Simulation summary

crystal	space group	system	theory	remark	result
barium gold silicide BaAuSi	No. 194	-	vdW-DF3-opt2	-	density of states N(E) averaged over approximately EF ± 0.2 eV 0.745 states/eV per atom
ε-Ag3Sn	No. 59	under uniaxial strain of -0.75% in the [010] direction	PET-MAD-S 1.6 (machine-learned potential)	without LO-TO splitting	highest optical phonon frequency at Γ 150 cm^-1
SbOBr	P4/nmm	-	PBEsol	-	calculated electronic band gap 1.49 eV
ordered Ga0.4Al0.6As	No. 8	under uniaxial strain of -0.8% in the [100] direction	PBEsol	-	strain energy per atom 0.559 meV per atom; tension-positive uniaxial stress -0.984 GPa
MgSc2Sn intermetallic	No. 123	-	LDA	without LO-TO splitting	highest optical phonon frequency at Γ 282 cm^-1
hafnium monoboride	No. 63	-	PET-OMAD-S (machine-learned potential)	-	bulk elastic modulus 175 GPa
Ca1 O8 Te1 Zr2	No. 65	-	PBEsol	-	low-frequency dielectric constant 18.5
Hg5Cu intermetallic	No. 123	-	r2SCAN	without LO-TO splitting	highest optical phonon frequency at Γ 121 cm^-1
As1 In1 S4 Zn1	No. 74	-	r2SCAN	-	ρ 4.326 g cm⁻³; average nearest-neighbor distance ⟨dNN⟩ 2.425 Å; a 7.396 Å; unit-cell edge length b 7.526 Å; unit-cell parameter c 10.57 Å; As-site bond length averaged over the 6 nearest neighbours 2.585 Å
Cd3 S2 Se1	No. 36	-	PBEsol	-	κl,avg (300 K) 7.877 W/(m K); isotopically pure lattice thermal conductivity κ_pure at 300 K, averaged over x, y and z 8.063 W/(m K)
Ti3W5 intermetallic	No. 229	-	vdW-DF2	-	lowest optical phonon frequency at Γ (imaginary shown as negative) 102.7 cm^-1
Sb2 Sc3 Se1	No. 71	under uniaxial strain of -1.2% in the [100] direction	r2SCAN	-	a 4.000 Å; unit-cell edge length b 5.776 Å; unit-cell parameter c 12.28 Å; ρ 5.354 g cm⁻³; average nearest-neighbor distance ⟨dNN⟩ 2.840 Å; d_min(Se–first shell) 2.796 Å
ordered AlP0.4As0.2Sb0.4	No. 119	-	GAM	-	V/N 24.9 Å^3/atom
ordered Hg0.25Mg0.75Te	No. 38	-	r2SCAN	-	a 4.607 Å; unit-cell edge length b 9.182 Å; unit-cell parameter c 12.93 Å; ρ 4.758 g cm⁻³; average nearest-neighbor distance ⟨dNN⟩ 2.803 Å; d_min(Hg–first shell) 2.845 Å
F1 In1 Se1	No. 12	-	rVV10	-	me* 0.20 m_0
Cd1 Cu2 S2 Si1 Te2	No. 42	at 2 GPa	r²SCAN+rVV10	-	calculated electronic band gap 0.72 eV